{"compound": "baddeleyite (ZrO2)", "system": "complex of F in an interstitial position and Cl at the O position, charge -1, spin 1/2, on the O site with 3 Zr at a mean 2.09 Å, about C1 symmetry, nucleus: Zr with 6 O at 2.12 to 2.30 Å and 1 Cl at 2.48 Å, with the most spin", "method": "r2SCAN on HSE06 geometries", "remark": "not checked against measurements", "⁹¹Zr nuclear quadrupole coupling constant (NQCC) [MHz]": -25.1}
{"compound": "HfZrO4", "space_group": "Pc, No. 7", "system": "complex of H in an interstitial position and Al at the Zr position, polar orthorhombic phase, Hf and Zr in alternate (001) planes, charge +1, spin 1/2, about C1 symmetry, nucleus: Zr with 7 O at 2.04 to 2.25 Å, 2.04 Å from the atom with the most spin", "method": "HSE06", "remark": "a lower, rearranged state exists", "⁹¹Zr nuclear quadrupole coupling constant (NQCC) [MHz]": 32.3, "quadrupolar asymmetry parameter η_Q": 0.12, "site spin magnetisation (Voronoi-cell integration) [electrons]": -0.019, "s-projected spin magnetization within the atom's PAW sphere [electrons]": -0.004, "N_p↑ − N_p↓ in the atom's PAW sphere [electrons]": -0.001, "atomic d spin population ρ_d (PAW sphere) [electrons]": -0.014}